DFT results

Calculations on tetragonal Mn2Ni9Ga (space group P4/mmm, No. 123) with r²SCAN yield an orbital-resolved DOS at EF for Mn 3d (eV⁻¹ per Mn atom) of 0.25, an orbital-resolved DOS at EF for Ni 3d (eV⁻¹ per Ni atom) of 0.50, an orbital-resolved DOS at EF for Ga 4s (eV⁻¹ per Ga atom) of 0.063 and an orbital-resolved DOS at EF for Ga 4p (eV⁻¹ per Ga atom) of 0.22.
Calculations on cubic Co3SnB (space group Pm-3m, No. 221) with r²SCAN yield an orbital-resolved DOS at EF for Co 3d (eV⁻¹ per Co atom) of 0.52, an orbital-resolved DOS at EF for Sn 5s (eV⁻¹ per Sn atom) of 0.027, an orbital-resolved DOS at EF for Sn 5p (eV⁻¹ per Sn atom) of 0.14 and an orbital-resolved DOS at EF for B 2p (eV⁻¹ per B atom) of 0.15.